First-principles data

Sc4Ir2Ga (space group R-3m)
functional: r²SCAN
imaginary part of the interband dielectric function at 3 eV: 12
imaginary part of the interband dielectric function at 5 eV: 12

KC4N3 (space group P-1)
functional: r²SCAN
B0: 11 GPa

PS (space group P21/c, no. 14)
functional: HSE
calculated direct gap Eg^dir: 3.29 eV
calculated electronic band gap Eg with SOC included: 3.15 eV

Ag5Y2 (space group Ibam, no. 72)
functional: r²SCAN
plasma frequency: 3.54 eV
Fermi-surface rms average of vF: 3.91 ×10⁵ m/s
interconnect figure of merit ρλ: 16.8 ×10⁻¹⁶ Ω m²
smallest intraband plasma frequency: 3.28 eV
highest plasma frequency ωp in any direction: 3.85 eV
figure of merit ρλ along the optimal transport axis: 14.3 ×10⁻¹⁶ Ω m²

FeSbO2Br (space group P21)
functional: r²SCAN+U+rVV10
me* at 16° from c: 8.3 m_e
electron effective mass m* along a direction tilted 16° from the reciprocal axis a*: 13 m_e
me* along b: 20 m_e

TiDyO3Cl (space group C2/m, no. 12)
functional: r²SCAN
second-order elastic constant C11: 187 GPa
second-order elastic constant C12: 86.3 GPa
second-order elastic constant C13: 67.7 GPa
second-order elastic constant C22: 216 GPa
second-order elastic constant C23: 59.7 GPa
second-order elastic constant C33: 135 GPa

SnIn5Sr3Ba2 (space group P-6m2, no. 187)
functional: r²SCAN
density of states at the Fermi energy: 0.31 per eV per atom

Sr2BaF6 (space group I4/mmm, no. 139)
functional: r²SCAN
average QTAIM charge of Ba: 1.70 e
average QTAIM charge of Sr: 1.73 e
average QTAIM charge of F: -0.86 e

Ga6IrBa2 (space group P-3m1, no. 164)
functional: r²SCAN
average QTAIM charge of Ba: 1.20 e
average QTAIM charge of Ir: -1.42 e
average QTAIM charge of Ga: -0.16 e

Na2UO5B (space group Cmcm, no. 63)
functional: r²SCAN+U
average volume of sodium atoms by Bader partitioning: 8.7 Å3
average volume of uranium atoms by Bader partitioning: 15.3 Å3
average volume of boron atoms by Bader partitioning: 1.5 Å3
average volume of oxygen atoms by Bader partitioning: 16.1 Å3

ZnSrBaSe3 (space group Pnma, no. 62)
functional: r²SCAN+rVV10
slope of Eg versus pressure: -35.2 meV/GPa
calculated derivative of the band gap with respect to ln V: 1.60 eV
calculated V(∂Eg^dir/∂V): 1.60 eV
bulk modulus B: 45.5 GPa

Li4V3(CO3)6 (space group P-1)
functional: r²SCAN+U
shortest C–O distance: 1.26 angstrom
shortest Li–O distance: 1.89 angstrom
shortest V–O distance: 2.02 angstrom

C11H12O6 (space group P-1, no. 2)
functional: r²SCAN+rVV10
bulk/shear modulus ratio: 2.11
speed of longitudinal sound waves: 3.77 km/s
sound velocity vT (shear mode): 2.03 km/s
average acoustic velocity: 2.27 km/s
θD: 328 K
minimum phonon thermal conductivity: 1.0 W m-1 K-1

LaAu3Ga4 (space group P4/mmm)
functional: r²SCAN
plasma frequency: 5.63 eV
Fermi-surface rms average of vF: 7.50 ×10⁵ m/s
interconnect figure of merit ρλ: 12.8 ×10⁻¹⁶ Ω m²
smallest intraband plasma frequency: 4.06 eV
highest plasma frequency ωp in any direction: 6.27 eV
figure of merit ρλ along the optimal transport axis: 10.5 ×10⁻¹⁶ Ω m²

Sc4YO (space group Cmcm, no. 63)
functional: r²SCAN
electron occupation of the 4d subshell per yttrium atom: 2.5
Y 4d-band center vs. EF (occupied states): -0.93 eV
electron occupation of the 3d subshell per scandium atom: 1.8
Sc 3d-band center vs. EF (occupied states): -0.93 eV
electron occupation of the 2p subshell per oxygen atom: 5.0
O 2p-band center vs. EF (occupied states): -6.07 eV

Ni2Hf3Sc (space group Pmc21, no. 26)
functional: r²SCAN
average volume of scandium atoms by Bader partitioning: 11.9 Å3
average volume of hafnium atoms by Bader partitioning: 16.9 Å3
average volume of nickel atoms by Bader partitioning: 23.3 Å3